Simulation summary

## chalcopyrite SnZnN2
hybrid DFT (HSE06) results
calculated maximum bandgap in the neighbourhood of the Fermi energy: 1.204 eV
calculated E_LUMO − E_HOMO: 1.204 eV